First-principles data

AgCl6CuTl2 in I4/mmm by r2SCAN+U+rVV10 -> plasma energy ħω_p 1.89 eV, rms band velocity at the Fermi level 4.63 ×10⁵ m/s, resistivity–mean free path product (ρλ) 65.6 ×10⁻¹⁶ Ω m², minimum unscreened plasma frequency 1.68 eV, max. plasma freq. 1.99 eV, ρλ product along the best axis 59.7 ×10⁻¹⁶ Ω m²
SiZn2Zr in P4/mmm by r2SCAN -> plasma energy ħω_p 5.92 eV, rms band velocity at the Fermi level 9.50 ×10⁵ m/s, resistivity–mean free path product (ρλ) 14.1 ×10⁻¹⁶ Ω m², minimum unscreened plasma frequency 5.29 eV, max. plasma freq. 6.21 eV, ρλ product along the best axis 12.9 ×10⁻¹⁶ Ω m²
La4Co2Sn in Cc by r2SCAN -> plasma energy ħω_p 0.96 eV, rms band velocity at the Fermi level 1.53 ×10⁵ m/s, resistivity–mean free path product (ρλ) 88.5 ×10⁻¹⁶ Ω m², minimum unscreened plasma frequency 0.93 eV, max. plasma freq. 1.01 eV, ρλ product along the best axis 79.2 ×10⁻¹⁶ Ω m²
Ag2BaGa6 in Immm by r2SCAN -> plasma energy ħω_p 4.39 eV, rms band velocity at the Fermi level 7.23 ×10⁵ m/s, resistivity–mean free path product (ρλ) 19.8 ×10⁻¹⁶ Ω m², minimum unscreened plasma frequency 3.77 eV, max. plasma freq. 4.76 eV, ρλ product along the best axis 16.0 ×10⁻¹⁶ Ω m²
CGeMn2Sc in Cmcm by r2SCAN -> plasma energy ħω_p 2.54 eV, rms band velocity at the Fermi level 3.06 ×10⁵ m/s, resistivity–mean free path product (ρλ) 24.9 ×10⁻¹⁶ Ω m², minimum unscreened plasma frequency 1.36 eV, max. plasma freq. 3.37 eV, ρλ product along the best axis 15.8 ×10⁻¹⁶ Ω m²
ZrTa5Ru6 in P2/m by r2SCAN -> plasma energy ħω_p 4.28 eV, rms band velocity at the Fermi level 4.23 ×10⁵ m/s, resistivity–mean free path product (ρλ) 12.5 ×10⁻¹⁶ Ω m², minimum unscreened plasma frequency 3.51 eV, max. plasma freq. 4.66 eV, ρλ product along the best axis 10.3 ×10⁻¹⁶ Ω m²
CaLa4P5 in Immm by r2SCAN+rVV10 -> plasma energy ħω_p 2.29 eV, rms band velocity at the Fermi level 2.75 ×10⁵ m/s, resistivity–mean free path product (ρλ) 28.4 ×10⁻¹⁶ Ω m², minimum unscreened plasma frequency 1.75 eV, max. plasma freq. 2.74 eV, ρλ product along the best axis 20.3 ×10⁻¹⁶ Ω m²
ordered Sr0.5Ca0.5Sn in P4/mmm by r2SCAN -> plasma energy ħω_p 5.43 eV, rms band velocity at the Fermi level 10.0 ×10⁵ m/s, resistivity–mean free path product (ρλ) 17.6 ×10⁻¹⁶ Ω m², minimum unscreened plasma frequency 2.72 eV, max. plasma freq. 6.37 eV, ρλ product along the best axis 13.1 ×10⁻¹⁶ Ω m²
Ni8Sc3Zn in R3m by r2SCAN -> plasma energy ħω_p 3.16 eV, rms band velocity at the Fermi level 2.83 ×10⁵ m/s, resistivity–mean free path product (ρλ) 14.4 ×10⁻¹⁶ Ω m², minimum unscreened plasma frequency 3.16 eV, max. plasma freq. 3.17 eV, ρλ product along the best axis 14.2 ×10⁻¹⁶ Ω m²
Ca4Pd5Y in P4/mmm by r2SCAN -> plasma energy ħω_p 4.62 eV, rms band velocity at the Fermi level 7.10 ×10⁵ m/s, resistivity–mean free path product (ρλ) 17.9 ×10⁻¹⁶ Ω m², minimum unscreened plasma frequency 4.55 eV, max. plasma freq. 4.66 eV, ρλ product along the best axis 17.0 ×10⁻¹⁶ Ω m²
Ac3Ru2O10 in C2/m by r2SCAN -> plasma energy ħω_p 0.57 eV, rms band velocity at the Fermi level 0.99 ×10⁵ m/s, resistivity–mean free path product (ρλ) 160 ×10⁻¹⁶ Ω m², minimum unscreened plasma frequency 0.16 eV, max. plasma freq. 0.78 eV, ρλ product along the best axis 88.6 ×10⁻¹⁶ Ω m²
Ca3SiZn3 in C2/m by r2SCAN -> plasma energy ħω_p 3.05 eV, rms band velocity at the Fermi level 3.96 ×10⁵ m/s, resistivity–mean free path product (ρλ) 23.0 ×10⁻¹⁶ Ω m², minimum unscreened plasma frequency 2.07 eV, max. plasma freq. 3.72 eV, ρλ product along the best axis 15.7 ×10⁻¹⁶ Ω m²